DFT results

Mn2ZnS3 (space group Immm), +1.5% uniaxial strain along [001]; DFT-LDA (remark: not the ground state); magnetic moment per atom 1.40 μ_B/atom
VNb$_2$TaO$_8$ (space group P2/m), (100) plane strained biaxially by -1.5%; DFT (PBEsol); V/N 11.2 Å³ per atom
HfZrTiS₆ (space group #146), on the lattice of HfZrTiSe6; DFT-LDA; calculated E$_g$ 0.57 eV
Mn$_2$As (space group P4/nmm), alternating spin-up and spin-down (110) planes; PBE+rVV10L; calculated E$_g$ 0.00 eV
TaWSe$_4$, sheet; DFT (PBE); vacuum work function 5.38 eV
rock-salt NbC (space group Fm-3m); PBE+SOC; single-crystal elastic constant C44 167.5 GPa; ν (Hill average) 0.226; polycrystalline longitudinal sound velocity 8.602 km/s; polycrystalline transverse sound velocity 5.120 km/s; θ$_D$^el 752.6 K [observed: C44 150 GPa (rock salt, single crystal), Poisson's ratio 0.227, Debye temperature 761 K (NaCl type, calorimetric)]
MoS2, sheet; DFT (PBE); electron affinity 4.30 eV
Ag$_2$SeP (space group R$\bar{3}$m), under 7.5 GPa pressure; DFT (PBE); electronic density of states near the Fermi level (within about 0.2 eV) 0.460 states/eV per atom; average v$_F$ 7.168 10⁵ m/s